DFT results

Calculations on Ge on the Si site in hexacelsian (barium aluminosilicate) (space group P-3, No. 147) (1 in 6) with DFT (PBEsol) yield a substitution energy E_sub of 3.68 eV.
Calculations on a neutral In monovacancy in a sheet of GaInS2 (36-atom cell) with r²SCAN+D4 (remark: doubtful) yield an IP of 6.53 eV.
Calculations on a sodium tetraselenophosphate(100) slab (space group P-421c, No. 114) (7.4 Å film) with DFT (PBE) yield a calculated lowest direct bandgap of 1.975 eV.
With DFT (PBE), we obtain for a neutral Se monovacancy in S3SeZn4 (space group Amm2, No. 38) (48-atom cell, from the pure elements) an energy of formation of 3.13 eV.
Calculations on S6SeSn2TaTeV (space group P3m1, No. 156) with HSE03 yield a calculated E_gap of 0.00 eV.
With PET-OMat-S (machine-learned potential), we obtain for a neutral Se monovacancy in CdSe2Zn (space group P-4m2, No. 115) (under +3% of biaxial strain in the (001) plane, 32-atom cell, from the pure elements) an energy of formation of 2.59 eV.
Calculations on MgSe2Zn (space group R-3m, No. 166) with DFT (PBEsol) yield a calculated lowest direct bandgap of 0.632 eV.
Calculations on a hexagonal delafossite CuO2Sc(11-20) slab (4.9 Å film) with HSE06 hybrid DFT yield an IP of 4.84 eV.
With PBE+D3(BJ), we obtain for an AlB2GaN4(010) slab (space group Cm, No. 8) (7.1 Å film) an IP of 5.30 eV.
With HSE03, we obtain for a HZO(010) slab (space group Pmmn, No. 59) (7.2 Å film) a conduction band minimum below the vacuum level of 1.98 eV.
With r2SCAN meta-GGA, we obtain for an AlAsInSb(11-20) slab (space group P3m1, No. 156) (8.6 Å film) a conduction band minimum below the vacuum level of 3.81 eV.
Calculations on a dibarium silicide(111) slab (space group Fm-3m, No. 225) (9.3 Å film) with HSE06 hybrid DFT yield a calculated lowest direct bandgap of 0.883 eV.